First-principles data

Calculations on the band of the Al-O stretch of OH bonded to two Al (mixed with the bend of OH bonded to two Al; motion of the slab's own bonds; 5 modes per cell) at the reacting site before the step O-H* + O-HfCl3* → (O)2HfCl2* + HCl (earlier: HfCl4 binds at O-H and loses Cl as HCl) on hydroxylated α-Al2O3(0001), with 15.3 bridging OH per nm² (1.4 nm² cell) with r2SCAN+rVV10 (remark: such values missed their lab check in r2SCAN+rVV10; less sure, as it couples to atoms that were held) yield a harmonic vibrational frequency of the band's lowest mode of 671 cm⁻¹, a harmonic wavenumber of the highest mode in the band of 711 cm⁻¹, a harmonic vibrational wavenumber for light polarised along the surface normal of 703 cm⁻¹ and a harmonic IR band position for light polarized parallel to the surface of 697 cm⁻¹.
Calculations on the band of the bend of CH bonded to two C and Ru (mixed with the Si-O stretch of OH bonded to Ru and Si; the 5th highest in wavenumber of 5 such; 7 modes per cell) at the reacting site after the step O-H* + RuCp2 → O-Ru(C5H5)* + CpH on α-cristobalite SiO2(101) with 4.9 single silanols per nm² (1.6 nm² cell) with r2SCAN+rVV10 (remark: such values missed their lab check in r2SCAN+rVV10; the product may have lower forms) yield a harmonic vibrational frequency of the band's lowest mode of 818 cm⁻¹, a harmonic wavenumber of the highest mode in the band of 903 cm⁻¹, a harmonic vibrational wavenumber for light polarised along the surface normal of 857 cm⁻¹ and a harmonic IR band position for light polarized parallel to the surface of 852 cm⁻¹.
Calculations on the band of the bend of SiH bonded to three Si (2 modes per cell) at the reacting site before the step Cl* + H* → HCl(g) (at the two atoms of one dimer (Si-Cl and Si-H)) on otherwise clean Si(001)-2×1 (2.4 nm² cell) with r2SCAN+rVV10 yield a harmonic vibrational frequency of the band's lowest mode of 608 cm⁻¹ and a harmonic wavenumber of the highest mode in the band of 621 cm⁻¹.
Calculations on the band of the antisymmetric deformation of CH3 bonded to C (mixed with the scissor of CH2 bonded to C and N; 6 modes per cell) at the reacting site after the step O-H* + Hf(NEtMe)4 → O-Hf(NEtMe)3* + HNEtMe on OH/H-terminated Ge(100)-(2×1) (one of each per dimer, all OH on the same side of the dimer row) (1.3 nm² cell) with r2SCAN+rVV10 (remark: the product may have lower forms) yield a harmonic vibrational frequency of the band's lowest mode of 1465 cm⁻¹ and a harmonic wavenumber of the highest mode in the band of 1480 cm⁻¹.
Calculations on the band of the symmetric C-H stretch of CH3 bonded to O (3 modes per cell) at the reacting site after the step N-H* + Hf(OMe)4 → N-Hf(OMe)3* + MeOH on β-Si3N4(0001) functionalized with NH2 at 6.0/nm² and NH at 6.0/nm² (1.5 nm² cell) with r2SCAN+rVV10 (remark: such values missed their lab check in r2SCAN+rVV10; the product may have lower forms) yield a harmonic vibrational frequency of the band's lowest mode of 2924 cm⁻¹, a harmonic wavenumber of the highest mode in the band of 2932 cm⁻¹, a harmonic vibrational wavenumber for light polarised along the surface normal of 2932 cm⁻¹ and a harmonic IR band position for light polarized parallel to the surface of 2924 cm⁻¹.